At the r2SCAN meta-GGA level, the F-decorated V_O near the interface between the (001) face of monoclinic HfO2 and amorphous SiO2 (z = 5.9 Å into m-HfO2, with z = 0 at interface 1) (remark: one site in one model; one charge is only metastable; the same calculation in HSE06 missed its lab check) shows a CTL (+1/0) relative to the m-HfO2 VBM of 4.59 eV and a CTL (0/-1) relative to the m-HfO2 VBM of 4.72 eV.